Simulation summary

crystal, symmetry, system, functional, remark, result, measured
MgO, Fm-3m, "S on O's site, net spin 0 μB at charge +2 and 1 μB at charge +1", r2SCAN meta-GGA, the spin is unsure; one charge would lose its carrier to a band; one vibration describes it poorly; such values missed their lab check, "ħΩ (charge +2, +2/+1 configuration coordinate) 58 meV; HR factor, q = +1, starting at the q = +2 geometry 85; ħΩ (charge +1, +2/+1 configuration coordinate) 40 meV; 0 K emission peak width (FWHM) for capture of a CBM electron by the +2 charge state 0.90 eV", -
SiMe4 adsorbed on bare AlN(10-10), -, "coverage 1.08 per nm², reacted: split into SiC3H9 (on Al and N) and CH3 (on Al), 1 Si-C bond opened", RPBE-D3//r2SCAN+rVV10, not checked against measurements; other products may be lower, reactive adsorption energy relative to the gas-phase molecule (negative = exothermic) -2.06 eV, -
β-gallium oxide, C2/m, "H-vacancy pair (Hᵢ–V_O), O site surrounded by 3 Ga atoms averaging 1.91 Å away, m_tot(q = +2) = 1 μB, m_tot(q = +1) = 0 μB, q = +1 not in its ground-state configuration", HSE06 hybrid DFT, one charge is never the lowest (negative U); the pair isn't bound at some charges; the host also self-traps holes; such values missed their lab check, emission linewidth at 0 K for hole capture by the +1 charge state 0.51 eV, -
the gas-phase reaction Nb(OMe)5 + H2O → Nb(OH)(OMe)4 + MeOH, -, -, r2SCAN-D4//PBE0-D3(BJ), not checked against measurements, ΔH_rxn at 298 K 5.0 kJ/mol, -
wurtzite GaN with Li on 12.5% of the cation sites and Hf on 25% of the cation sites, -, "stress-free, one quasi-random Ga30Hf12Li6N48 cell", DFT (PBEsol), not checked against measurements, "static dielectric constant perpendicular to c at fixed strain 11.24; low-frequency dielectric constant for E ∥ c, clamped cell 18.45", -
gaseous NiF(dmamp), -, name: (1-dimethylamino-2-methyl-2-propoxo)fluoronickel, PBE0-D3(BJ)//ωB97X-D3(BJ), not checked against measurements, IE_v 8.62 eV; adiabatic IP 8.16 eV; AEA 0.69 eV; E(neutral) − E(anion) at the anion's equilibrium geometry 1.05 eV, -
"amorphous multicomponent oxide with In, Ga and Zn cations in a mole ratio of 3:2:1", -, "O atom (bonded to 2 In, 1 Ga and 1 Zn; 2.60 Å from the defect) at an O vacancy (charge +2; the missing O was bonded to 2 In and 2 Ga; nearest metals In at 2.2 Å, Ga at 2.2 Å, Ga at 2.3 Å, In at 2.4 Å and In at 3.0 Å)", HSE06 on r2SCAN geometries, such values missed their lab check; a learned potential made the glass; includes a lasting rearrangement of the glass, C_Q (e²qQ/h) of ¹⁷O -2.21 MHz, -
"4H-SiC(0001), with one H on each top Si atom, after adsorbing 6.1 HCl per nm²", -, lateral cell area of 0.98 nm², rev-vdW-DF2//r2SCAN+rVV10, "a rebuilt layer, which a real surface needn't reach; on the hexagonally stacked one of this polytype's two terraces; r2SCAN+rVV10 missed its lab check on level shifts", surface-modification-induced change in vacuum level relative to the electrostatic potential at the slab center 0.13 eV, -
halite-type AlN with gadolinium replacing 25% of the host cations, -, "unstressed, disorder represented by a single Al₃₆Gd₁₂N₄₈ quasirandom cell", r2SCAN+rVV10, -, average Bader charge per Al atom 2.50 e; average Bader charge per Gd atom 1.89 e; average Bader charge per N atom -2.35 e, -
gaseous tetrakis(ethylmethylamido)titanium (Ti(NEtMe)4), -, "C atom (bonded to 3 H and C; one of 4 alike), molecule in vacuo", r2SCAN+rVV10, -, carbon–hydrogen bond length 1.09 angstrom; bonded C–C distance 1.53 angstrom, -
"SiH4 adsorbed on hydroxylated wurtzite ZnO(10-10), with 3.0 terminal OH, 3.0 bridging OH and 3.0 H2O per nm²", -, "coverage 0.75 per nm², intact", r2SCAN+rVV10, -, surface distortion energy 0.00 eV; adsorbate contribution to the deformation energy 0.00 eV; ΔE_int of the deformed adsorbate and slab -0.32 eV; non-local van der Waals contribution to the adsorption energy -0.17 eV; change in zero-point energy upon adsorption 0.04 eV; highest harmonic vibrational frequency of the adsorbate 2245 cm^-1, -
oxygen vacancy (V_O) in the vicinity of the Al₂O₃/Ge(001) interface, -, "3.5 Å into the amorphous Al2O3 from interface 1, the upper (001) face of Ge against Al2O3, at a site bonded to 3 Al, Fermi level at the VBM of Ge, against O2 molecules", HSE06 hybrid DFT, one site in one model; not checked against measurements, defect formation energy in charge state +1 5.78 eV; defect formation energy in charge state 0 6.38 eV, -
an O vacancy in amorphous In-Zn oxide (In:Zn = 1:1), -, "162-atom sample no. 1, Fermi level at the conduction band minimum, against ½O2", DD-PBE0, a learned potential made the glass; not checked against measurements, minimum formation energy among the sites for charge 0 2.35 eV, -
Cu, Fm-3m, under a constant hydrostatic tension of 2 GPa, RPBE, -, cell length a 3.694 angstrom, "Cu (ccp, Fm-3m) at ambient pressure: a = 3.615 Å"
"zinc blende Al₀.₇₅Sc₀.₂₅N doped with Ge on 18.8% of cation sites, charge-compensated by cation vacancies on 6.25% of cation sites", -, "unstressed, disorder represented by a single Al₂₄Sc₁₂Ge₉N₄₈ quasirandom cell", DFT-LDA, not checked against measurements, cell length a 4.456 angstrom, -
surface obtained from bare rutile TiO₂(110) by removing 3.5 O per nm² and incorporating 2 F for every O lost, -, lateral cell area of 1.15 nm², r2SCAN+rVV10, sensitive to the slab's thickness, surface-modification-induced change in vacuum level relative to the electrostatic potential at the slab center 1.19 eV, -
CH₂CHC* → CH₂* + CHC* on Co/Si-terminated CoSi(100), -, -, r2SCAN+rVV10//rev-vdW-DF2, the same calculation in rev-vdW-DF2 missed its lab check; the slab's lower magnetic state isn't used, E_a from the adsorbed reactant 1.48 eV, -
gas-phase reaction Ca(OiPr)2 → CaH(OiPr) + Me2CO, -, -, ωB97M-V, -, "modulus of the imaginary harmonic frequency of the transition structure 157 cm^-1; C···H separation in the TS structure for the bond undergoing scission 2.410 angstrom; Ca···O separation in the TS structure for the bond undergoing scission 2.296 angstrom; r‡(Ca···H), forming 2.107 angstrom", -
amorphous InGaZnO4, -, "O atom (bonded to 3 In and 1 Ga at 1.91 to 2.40 Å), defect-free, quenched sample 8", r2SCAN with semicore states, such values missed their lab check; a learned potential made the glass, C_Q (e²qQ/h) of ¹⁷O 3.91 MHz, -
a-Si₃N₄ with an areal density of 4.3 per nm² for NH₂ and 4.3 per nm² for NH, -, "bis(2,4-dimethylpentadienyl)ruthenium adsorbed on a full inhibitor layer of acetic acid (bound by AcOH + NH2* → C2H3O2* + NH3; 4.3 per nm²), less one molecule per cell,, lateral cell area: 1.16 nm²", transition-state theory on r2SCAN+rVV10, not checked against measurements; one patch of a glass that a learned potential made; the slab has a lower form; with estimated vibrations, Arrhenius activation energy of molecular desorption at 250 °C 0.78 eV; log10 of the prefactor of molecular desorption in s⁻¹ at 250 °C 18.9; base-10 logarithm of the rate constant for desorption of the intact molecule in s⁻¹ at 150 °C 9.7; base-10 logarithm of the rate constant for desorption of the intact molecule in s⁻¹ at 250 °C 11.5; base-10 logarithm of the rate constant for desorption of the intact molecule in s⁻¹ at 350 °C 12.7, -
clean (0001) surface of ruthenium, -, "(cyclopentadienyl)tris(dimethylamido)hafnium adsorbed on a full inhibitor layer of C6H6 (bound by C6H6 → C6H6*; 2.5 per nm²), lateral cell area: 1.57 nm²", r2SCAN+rVV10, -, min. d(H···H) between adsorbate and inhibitor 2.04 angstrom; elevation of the precursor's Hf above the highest non-hydrogen atom of the undisturbed layer 4.3 angstrom; Bader charge of the adsorbate 0.01 e, -
"K–Ir pair (neutral atoms, isolated)", -, "lowest-lying state found, taken as positive with the positive pole at Ir", scalar-relativistic r2SCAN, -, dipole at 1.3 Å internuclear separation 0.56 D; dipole at 1.4 Å internuclear separation -0.09 D; dipole at 1.5 Å internuclear separation -0.80 D; dipole at 1.6 Å internuclear separation -1.52 D; dipole at 1.8 Å internuclear separation -2.92 D; dipole at 2 Å internuclear separation -5.96 D, -
amorphous In-Zn-O with In:Zn = 1:2, -, "O atom (bonded to 1 In and 2 Zn; 1.58 Å from the defect) at interstitial H (charge +1; as a hydroxyl; nearest metals Zn at 2.4 Å, Zn at 2.6 Å, Zn at 2.6 Å, In at 2.7 Å and In at 2.8 Å)", HSE06 on r2SCAN geometries, such values missed their lab check; a learned potential made the glass, C_Q (e²qQ/h) of ¹⁷O -4.27 MHz, -
elementary step CH₂* → CH* + H* on the Al-terminated (110) surface of γ-TiAl, -, -, RPBE//rev-vdW-DF2, not checked against measurements, reaction energy at infinite separation of the adsorbed species -0.29 eV, -